Calculated properties

Calculations on perovskite-type BaTiO3 in which yttrium replaces 3 of the barium atoms and aluminum replaces 3 of the titanium atoms in 8 formula units (SQS, no configurational averaging, zero stress, space group: P1) with HSE06 on r²SCAN+rVV10 geometries (remark: not checked against measurements) yield a calculated bandgap of 3.7 eV.
With r²SCAN, we obtain for B3 (zinc blende) AlN substitutionally doped with 8.33 cation% Ti and 8.33 anion% C (fully relaxed, single Al44Ti4C4N44 SQS) (remark: the same calculation in HSE06 missed its lab check) a calculated bandgap (counting any defect levels) of 2.7 eV.
With HSE06 on r²SCAN+rVV10 geometries, we obtain for Ge/Sn co-substituted Pca2₁ ZrO2 (Ge on 3.12% of cation sites, Sn on 3.12% of cation sites) (zero stress, single Zr30GeSnO64 SQS, lowest-energy unconstrained switching path found, 32 f.u. reversed) a calculated bandgap (at the transition state) of 5.6 eV.
With HSE06 on r²SCAN+rVV10 geometries, we obtain for Pca2₁ ZrO2 with 6.25% Y on cation sites and 3.12% H on anion sites (fully relaxed, one Zr30Y2O62H2 SQS, uniform switching through the tetragonal P4_2/nmc structure) a calculated bandgap (at the transition state) of 5.6 eV.
Calculations on (Li, Si)-codoped w-GaN with Li on 8.33% and Si on 16.7% of cation sites (cell relaxed to zero stress, single Ga36Si8Li4N48 SQS, all units switched together via the layered hexagonal phase) with HSE06 on r²SCAN+rVV10 geometries yield a calculated bandgap (at the transition state) of 2.3 eV.
With LDA, we obtain for a bilayer of SnSSe (Se-Sn-S from the bottom) on PtSe2 in AbC BaC stacking (sites lettered from the bottom, anions in capitals, strained to a common lattice) (remark: not checked against measurements) a calculated bandgap of 0.4 eV.
With HSE06 on r²SCAN+rVV10 geometries, we obtain for polar Pca2₁ ZrO2 containing Be on 3.12% of cation sites together with compensating O-site vacancies on 1.56% of O sites ((001) film, equibiaxial strain +2%, one SQS realization, cell contents Zr31BeO63) (remark: not checked against measurements) a calculated bandgap (counting any defect levels) of 5.2 eV.
With HSE06 on r²SCAN+rVV10 geometries, we obtain for polar orthorhombic HfO2 with Sn substituting for 6.25% of the cations (epitaxially strained to the (001) plane of the polar phase at 0% biaxial strain, in its own lowest-energy orientation, single Hf30Sn2O64 SQS) (remark: not checked against measurements) a calculated bandgap (counting any defect levels) of 5.6 eV.
With HSE06 on r²SCAN+rVV10 geometries, we obtain for wurtzite AlN with Li on 4.17% of the cation sites and P on 4.17% of the cation sites (stress-free, one quasi-random Al44Li2P2N48 cell, uniform polarization reversal through the layered hexagonal structure) a calculated bandgap (at the transition state) of 3.6 eV.
Calculations on La/Nb co-substituted Pca2₁ ZrO2 (La on 6.25% of cation sites, Nb on 6.25% of cation sites) ((001) film, equibiaxial strain +2%, one SQS realization (Zr28La2Nb2O64), lowest unconstrained path found for polarization switching in 32 f.u.) with HSE06 on r²SCAN+rVV10 geometries yield a calculated bandgap (at the transition state) of 4.9 eV.
With r²SCAN, we obtain for Ag-doped monoclinic HfO2 (P21/c) with Ag on 6.25% of cation sites and charge-compensating vacancies on 4.69% of O sites (fully relaxed, single Hf30Ag2O61 SQS) (remark: not checked against measurements) a calculated bandgap (counting any defect levels) of 2.7 eV.
Calculations on a WS2 multilayer of 6 layers in the AbA BcB AbA CaC BcB CaC stacking order (stacking sequence read from the bottom up, capital letters denote anions) with HSE06 on r²SCAN+rVV10 geometries (remark: not checked against measurements) yield a calculated bandgap of 1.6 eV.
Calculations on polar orthorhombic (Pca21) ZrO2 with Zn on 3.12% of the cation sites and compensating vacancies on 1.56% of the O sites ((111) film at 0% biaxial strain, one quasi-random Zr31ZnO63 cell, lowest unconstrained path found for polarization reversal in 32 formula units) with HSE06 on r²SCAN+rVV10 geometries yield a calculated bandgap (at the transition state) of 5.4 eV.
With HSE06 on r²SCAN+rVV10 geometries, we obtain for the antipolar Pbca phase of Hf0.5Zr0.5O2 with Y and V substituted on 9.38% and 9.38% of the cation sites, respectively (fully relaxed, single Hf13Zr13Y3V3O64 SQS) (remark: not checked against measurements) a calculated bandgap (counting any defect levels) of 3.1 eV.
With HSE06 on r²SCAN+rVV10 geometries, we obtain for the antipolar Pbca phase of HfO2 with La substituted on 12.5% of the cation sites and 3.12% of the O sites vacant for charge compensation (epitaxially strained to the (111) plane of the polar phase at +2% biaxial strain, in its own lowest-energy orientation, single Hf28La4O62 SQS) (remark: not checked against measurements) a calculated bandgap (counting any defect levels) of 5.5 eV.
Calculations on a bilayer of GaSe-type GaInSe2 (Se-Ga-In-Se from the bottom) on SnSe2 in AbC AccA stacking (stacking notation starts at the bottom, capitals mark anions, common in-plane lattice imposed on the layers) with HSE06 on r²SCAN+rVV10 geometries (remark: not checked against measurements) yield a calculated bandgap of 1.2 eV.
With r²SCAN+rVV10, we obtain for polar orthorhombic HfO2 doped with 3.12% Ca (cation-site basis) with both compensating (1.56%) and uncompensated (3.12%) vacancies on the O sites (fully relaxed, single Hf31CaO61 SQS) (remark: not checked against measurements) a calculated bandgap (counting any defect levels) of 1.7 eV.
Calculations on (Na, Y)-codoped w-ZnO with Na on 8.33% and Y on 8.33% of cation sites (zero stress, single Zn40Na4Y4O48 SQS, lowest-energy unconstrained switching path found, 48 f.u. reversed) with HSE06 on r²SCAN+rVV10 geometries yield a calculated bandgap (at the transition state) of 2.7 eV.
Calculations on polar Pca2₁ Hf0.5Zr0.5O2 containing Tm on 12.5% of cation sites together with compensating O-site vacancies on 3.12% of O sites (fully relaxed, single Hf14Zr14Tm4O62 SQS) with HSE06 (remark: not checked against measurements; 4f levels left out) yield a calculated bandgap (counting any defect levels) of 5.4 eV.
Calculations on HfO2:Al,Gd (antipolar Pbca, Al = 6.25% of cations, Gd = 6.25% of cations, compensating V_O = 3.12% of O sites) (fully relaxed, single Hf28Al2Gd2O62 SQS) with HSE06 on r²SCAN+rVV10 geometries (remark: not checked against measurements; 4f levels left out) yield a calculated bandgap (counting any defect levels) of 5.7 eV.
Calculations on zinc blende AlN with Be on 4.17% of the cation sites and Ge on 4.17% of the cation sites (stress-free, one quasi-random Al44Be2Ge2N48 cell) with HSE06 on r²SCAN+rVV10 geometries (remark: this method missed its lab check) yield a calculated bandgap (counting any defect levels) of 4.0 eV.
Calculations on monoclinic ZrO2 (P21/c) alloyed with Mg and Ta at 3.12% and 6.25% of the metal sites, respectively (fully relaxed, single Zr29Ta2MgO64 SQS) with HSE06 on r²SCAN+rVV10 geometries (remark: not checked against measurements) yield a calculated bandgap (counting any defect levels) of 5.1 eV.
Calculations on Sr/Mo co-substituted Pca2₁ HfO2 (Sr on 3.12% of cation sites, Mo on 3.12% of cation sites) (zero pressure, single Hf30SrMoO64 SQS realization, uniform (no nucleation or domain walls) switching via Pbcm with through-plane O displacement past the cations) with HSE06 on r²SCAN+rVV10 geometries yield a calculated bandgap (at the transition state) of 3.0 eV.
With r²SCAN+rVV10, we obtain for polar Pca2₁ HfO2 containing Y on 12.5% of cation sites together with compensating O-site vacancies on 3.12% of O sites (epitaxially strained to the (111) plane of the polar phase at -2% biaxial strain, in its own lowest-energy orientation, single Hf28Y4O62 SQS) (remark: not checked against measurements) a calculated bandgap (counting any defect levels) of 4.3 eV.